DFT results

Ti2GeO6 (C222) / HSE03 (remark: doubtful: it includes the strain energy of another functional's geometry) / energy of mixing from TiO2 and GeO2 in the P6222 structure: -18.50 meV/atom